normal-density amorphous SiO2 generated by bond switching, one CO molecule, lowest-energy interstitial site of one cell, centre 3.26 Å from the nearest pristine host atom, shortest contact with the host C···O 3.13 Å, static configuration by r²SCAN+rVV10 (remark: the glass is a bond-switching model) -> net AIM charge on the molecule -0.01 e, length of the intramolecular bond (r_intra) 1.136 angstrom, maximum displacement d_max of any glass atom 0.03 angstrom, strain energy of the glass network 0.00 eV
OSG network (SiCOH) of composition Si30C10O55H30 with a third as many CH3 groups as silicon atoms, one CO molecule, lowest-energy interstitial site of one cell, centre 2.81 Å from the nearest pristine host atom, shortest contact with the host C···H 2.87 Å, static configuration by r²SCAN+rVV10 (remark: the glass is a bond-switching model) -> net AIM charge on the molecule -0.01 e, length of the intramolecular bond (r_intra) 1.137 angstrom, maximum displacement d_max of any glass atom 0.22 angstrom, strain energy of the glass network 0.01 eV
SiOCN glass (H atomic fraction 11%, model stoichiometry Si40O40N18C10H14), one N2 molecule, lowest-energy interstitial site of one cell, centre 2.78 Å from the nearest pristine host atom, shortest contact with the host N···H 2.70 Å, static configuration by r²SCAN+rVV10 (remark: the glass is a bond-switching model; for the intact gas, which may also react with the glass) -> net AIM charge on the molecule -0.01 e, length of the intramolecular bond (r_intra) 1.113 angstrom, maximum displacement d_max of any glass atom 0.04 angstrom, strain energy of the glass network 0.00 eV
p-OSG (SiCOH) with 2 CH3 per 3 Si (cell composition Si27C18O45H54), one CO2 molecule, at the TS, bottleneck of one cell, d(center–nearest atom) = 2.39 Å in the unperturbed host, guest–host d_min = 2.54 Å for O···H by r²SCAN+rVV10 (remark: the glass is a bond-switching model; the gas only turns or shifts at the saddle; a lower path may be missing; the top is approximate, as no saddle converged) -> net AIM charge on the molecule -0.01 e, largest bond distance within the molecule 1.170 angstrom, maximum displacement d_max of any glass atom 0.39 angstrom, strain energy of the glass network 0.02 eV
P-doped silica glass (PSG, atomic P/Si = 1/8, Si32P4O74 supercell), one HF molecule, at the TS, bottleneck of one cell, d(center–nearest atom) = 2.12 Å in the unperturbed host, guest–host d_min = 1.96 Å for H···O by r²SCAN+rVV10 (remark: the glass is a bond-switching model; a lower path may be missing) -> net AIM charge on the molecule -0.03 e, length of the intramolecular bond (r_intra) 0.944 angstrom, maximum displacement d_max of any glass atom 0.49 angstrom, strain energy of the glass network 0.26 eV
B- and P-doped silica glass with B:P:Si = 3:2:14 (simulated as Si28B6P4O75), one CH4 molecule, migration saddle point at a single cell's bottleneck, within a ring of 7 Si, 1 B, 3 P and 11 O, nearest atom of the unperturbed glass 2.22 Å from the center, H–O the shortest contact at 2.15 Å by r²SCAN+rVV10 (remark: the glass is a bond-switching model) -> net AIM charge on the molecule 0.01 e, largest bond distance within the molecule 1.090 angstrom, maximum displacement d_max of any glass atom 0.67 angstrom, strain energy of the glass network 0.52 eV
hydrogenated silicon nitride glass (SiN:H, H atomic fraction 20%) represented by Si44N62H26, one HF molecule, at the TS, bottleneck of one cell, ring = 8 Si + 8 N, d(bottleneck center–nearest atom) = 1.42 Å in the unperturbed host, guest–host d_min = 1.31 Å for H···N by r²SCAN+rVV10 (remark: the glass is a bond-switching model; for the intact gas, which may also react with the glass; one of the path's saddles is unconfirmed, so the barrier may be too low) -> net AIM charge on the molecule -0.15 e, length of the intramolecular bond (r_intra) 1.058 angstrom, maximum displacement d_max of any glass atom 1.46 angstrom, strain energy of the glass network 0.55 eV
amorphous C96H54 (a-C:H, [H] = 36 at.%), one triplet O2 molecule, lowest-energy interstitial site of one cell, centre 2.63 Å from the nearest pristine host atom, shortest contact with the host O···H 2.55 Å, static configuration by r²SCAN+rVV10 (remark: the glass is a bond-switching model; the search can miss sites where the gas takes an electron or reacts; another electronic state may be lower) -> net AIM charge on the molecule -0.06 e, fraction of the gas-phase spin moment remaining localized on the molecule 0.98, length of the intramolecular bond (r_intra) 1.231 angstrom, maximum displacement d_max of any glass atom 0.04 angstrom, strain energy of the glass network 0.00 eV
Si22C22O33H66 model of organosilicate glass (SiCOH) with a methyl-to-silicon ratio of 1, one H2O molecule, transition state with a closest contact of 1.97 Å between two H atoms, at the bottleneck of one cell, centered 1.9 Å from the nearest atom of the glass before insertion by r²SCAN+rVV10 (remark: the glass is a bond-switching model; a lower path may be missing) -> net AIM charge on the molecule -0.02 e, largest bond distance within the molecule 0.969 angstrom, maximum displacement d_max of any glass atom 0.79 angstrom, strain energy of the glass network 0.11 eV
organosilicate glass (SiCOH) with CH2 as a quarter of its bridges (modelled as Si32C16O48H32), one H2O molecule, at one cell's lowest site, centred 2.19 Å from the nearest atom of the undisturbed glass, closest contact H to O 1.96 Å, at rest by r²SCAN+rVV10 (remark: the glass is a bond-switching model) -> net AIM charge on the molecule -0.01 e, largest bond distance within the molecule 0.971 angstrom, maximum displacement d_max of any glass atom 0.25 angstrom, strain energy of the glass network 0.05 eV
Si4O5N2 with an amorphous structure, one HCl molecule, lowest-energy interstitial site of one cell, centre 2.81 Å from the nearest pristine host atom, shortest contact with the host H···O 1.69 Å, static configuration by r²SCAN+rVV10 (remark: a learned potential made the glass; for the intact gas, which may also react with the glass) -> net AIM charge on the molecule -0.01 e, length of the intramolecular bond (r_intra) 1.303 angstrom, maximum displacement d_max of any glass atom 0.12 angstrom, strain energy of the glass network 0.09 eV
FSG dielectric (SiOF) with [F] = 7 at.% (Si36F8O68), one HF molecule, lowest-energy interstitial site of one cell, centre 2.51 Å from the nearest pristine host atom, shortest contact with the host H···F 1.76 Å, static configuration by r²SCAN+rVV10 (remark: the glass is a bond-switching model) -> net AIM charge on the molecule -0.01 e, length of the intramolecular bond (r_intra) 0.942 angstrom, maximum displacement d_max of any glass atom 0.19 angstrom, strain energy of the glass network 0.08 eV